## tetragonal Br2 Cl4 Cs2 Pb1 [I4/mmm, #139]
r2SCAN results
remark: doubtful
m$_{h}$* (harmonic average over directions): 1.449 m0

## SnNbAsO6 [P312]
PBEsol results
m$_{h}$* (harmonic average over directions): 1.383 m0

## NaGeAs [P63mc]
PBEsol results
remark: doubtful: the gap is so narrow that the bands may be inverted
m$_{h}$* (harmonic average over directions): 0.358 m0

## rhombohedral Cd1 Cl6 Na1 Rb1 Sn1 [R3, #146]
AM05 results
m$_{h}$* (harmonic average over directions): 1.143 m0